Calculated properties

crystal & symmetry & system & functional & mean outward shift of the defect site's first shell of neighbours [Å] & largest shift of a host atom [Å] \\
\hline
PdNi2Si2 & #127 & neutral point defect Pd_Ni, 30-site supercell & DFT-r2SCAN & 0.048 & 0.093 \\
Hf2Zr2Co2In5 & #10 & neutral point defect In_Hf, 33-site supercell & DFT-r2SCAN & 0.094 & 0.143 \\